(101) surface of α-cristobalite SiO₂ with a single-silanol density of 4.9 nm⁻², Zn atom (in C6H18HfN3OZn; bonded to O and N, and to 2 O of the surface) of the adsorbed product of the step Zn-O-H* + Hf(NMe2)4 → Zn-O-Hf(NMe2)3* + HNMe2 (earlier: ZnMe2 binds at O-H and loses Me as CH4, then H2O replaces the grafted group's Me with OH, releasing CH4), coverage 0.61 per nm²
functional: r2SCAN on r2SCAN+rVV10 geometries
remark: the product may have lower forms
ground-state Bader charge of Zn: 1.28 e
final-state partial charge on Zn from Bader analysis, including the charge of the core hole: 1.86 e
number of electrons gained by the adsorbate on core-hole formation from Bader analysis, which overestimates the charge transfer: 0.17

Ta₂O₅ (amorphous, surface OH: 4.7 nm⁻²), band of the O-H stretch of OH bonded to Ta (3 modes per cell), 1.3 nm² cell
functional: rev-vdW-DF2
remark: one small patch, and a learned potential made the glass
mean length of the bonds involved in the stretch: 0.971 Å

Al(CH3CH(CH2)CH3)3I adsorbed on Al-terminated θ-CuAl2(001)
functional: rev-vdW-DF2
nearest surface Al distance from adsorbate I: 2.77 Å
max. Al-C bond length (adsorbate): 2.05 Å
r_max(C–C), adsorbate-internal bonds: 1.55 Å
r(Al–I) within the adsorbate: 2.82 Å

amorphous mixed oxide of indium, gallium and zinc in the atomic proportions 2:1:3, O atom (bonded to 2 In and 2 Zn; 3.38 Å from the defect) at an O vacancy (charge 0; the missing O was bonded to 2 In and 2 Zn; nearest metals Zn at 1.6 Å, In at 1.7 Å, In at 2.4 Å, Zn at 2.4 Å and Zn at 3.7 Å)
functional: HSE06 on r2SCAN geometries
remark: such values missed their lab check; a learned potential made the glass
electric quadrupole coupling constant C_Q of the O-17 nucleus: -1.13 MHz

gallium(III) nitride (GaN), V_{Ga}-Hᵢ pair, charge +1, spin 3/2, about Cs symmetry, nucleus: Ga with 4 N at 1.93 to 1.95 Å, 1.94 Å from the atom with the most spin
functional: PBEsol on HSE06 geometries
remark: a state with opposed spins is lower; the ground state is unsure
nuclear quadrupole coupling constant (NQCC) of gallium-69: 10.2 MHz
spin-up minus spin-down electron count in the atom's Voronoi cell: -0.001 electrons

gas-phase reaction Y(OtBu)3 + NH3 → Y(NH2)(OtBu)2 + tBuOH
functional: r2SCAN-D4//PBE0-D3(BJ)
remark: not checked against measurements; the saddle lies below the separated products; the reactants first form a complex; the barrier from the reactants' complex may be much higher
ΔH^‡ at 298 K for one step, referenced to isolated reactants: -37.8 kJ/mol

pristine iridium (111) substrate, Zn atom (in C2H5Zn; bonded to C, and to 3 Ir of the surface) of reacted ZnEt2 (split into C2H5Zn (on Ir) and C2H5 (on Ir)), coverage 0.98 per nm²
functional: PBEsol ΔSCF on r2SCAN+rVV10 geometries
remark: its lab check passed, but had no case like this; its calibration, in a metal, may not carry over; other products may be lower
Fermi-referenced Zn 2p3/2 XPS binding energy calibrated to a single measured peak: 1020.77 eV

reaction Mo(C6H6)* + O* → Mo* + cyclo[CH(O)CHCHCHCHCH]* on Mo(321)
functional: RPBE//rev-vdW-DF2
remark: the barrier may be far too high, as the path may not begin at the reactant's lowest pose; only an estimate, as no saddle converged
barrier height from the separately adsorbed reactants: 2.52 eV